{"compound": "Ra₂MgTeO₆", "space_group": "Fm3̄m, cubic", "method": "r²SCAN", "electron density of states mass [m_e]": 0.34, "effective density of conduction states at 300 K [per cm³]": 4.9e+18, "distance to the next conduction band [eV]": 3.67, "hole mass [m_e]": 2.5, "hole density of states mass [m_e]": 11, "effective density of valence states at 300 K [per cm³]": 8.7e+20}
{"compound": "RbK(O₂)₂", "space_group": "C2/m, monoclinic", "method": "r²SCAN", "electron density of states mass [m_e]": 2.0, "effective density of conduction states at 300 K [per cm³]": 7.4e+19, "distance to the next conduction band of its spin [eV]": 0.24, "distance to the conduction bottom of the other spin [eV]": 4.12, "hole mass [m_e]": 3.5, "hole density of states mass [m_e]": 2.7}
{"compound": "Tl₂YPuS₄ (thallium yttrium plutonium sulfide)", "space_group": "P2/m, monoclinic", "method": "r²SCAN+rVV10", "electron density of states mass [m_e]": 12, "effective density of conduction states at 300 K [per cm³]": 1.1e+21, "distance to the next conduction band of its spin [eV]": 0.01, "hole density of states mass [m_e]": 16, "effective density of valence states at 300 K [per cm³]": 1.6e+21, "distance to the next valence band of its spin [eV]": 0.13}
{"compound": "InAlP2", "space_group": "I-42d", "method": "r²SCAN", "electron density of states mass [m_e]": 0.45, "effective density of conduction states at 300 K [per cm³]": 7.7e+18, "distance to the next conduction band [eV]": 0.34, "hole mass [m_e]": 0.57, "hole density of states mass [m_e]": 1.2, "effective density of valence states at 300 K [per cm³]": 3.3e+19}